DFT results

At the GGA-PBE level, Co1 Mn1 O1 S1 (space group Cm, no. 8) (-2% uniaxial strain along [010]) shows a longest Mn–neighbour distance in the first coordination sphere of 2.081 angstrom and an average lateral strain of 0.514 %.
According to LDA, Mn2P2O7 (space group P21/c) (-0.8% biaxial strain in the (001) plane) (remark: not the ground state) has a longest Mn–neighbour distance in the first coordination sphere of 2.262 angstrom and an out-of-plane strain ε⊥ for the (001) orientation of 1.028 %.
At the GGA-PBEsol level, Ir2 Mn5 Mo1 (space group Amm2, no. 38) (-0.8% biaxial strain in the (010) plane) shows a longest Mn–neighbour distance in the first coordination sphere of 2.785 angstrom and an out-of-plane strain ε⊥ for the (010) orientation of 0.608 %.
At the GGA-PBE level, Mn2 O4 Sr1 (space group C2/c, no. 15) (+1% uniaxial strain along [100]) shows a longest Mn–neighbour distance in the first coordination sphere of 1.903 angstrom and an average lateral strain of -0.364 %.
According to rev-vdW-DF2, Cl2 I2 Mn1 Ni1 (space group Cm, no. 8) (+0.8% uniaxial strain along [001]) has a longest Mn–neighbour distance in the first coordination sphere of 2.529 angstrom and an average lateral strain of -0.223 %.
According to GGA-PBEsol, Fe1 Mn1 Ni1 (space group Imm2, no. 44) (+2.4% biaxial strain in the (001) plane) (remark: doubtful) has a longest Mn–neighbour distance in the first coordination sphere of 2.476 angstrom and an out-of-plane strain ε⊥ for the (001) orientation of -1.477 %.
At the GGA-PBEsol level, Mn1 S2 Zn1 (space group Cm, no. 8) (+1.5% biaxial strain in the (010) plane) shows a longest Mn–neighbour distance in the first coordination sphere of 2.390 angstrom and an out-of-plane strain ε⊥ for the (010) orientation of -1.319 %.
According to GGA-PBEsol, Mn1 Nb1 Si2 (space group P2_1, no. 4) (-0.8% uniaxial strain along [010]) has a longest Mn–neighbour distance in the first coordination sphere of 2.282 angstrom and an average lateral strain of 0.241 %.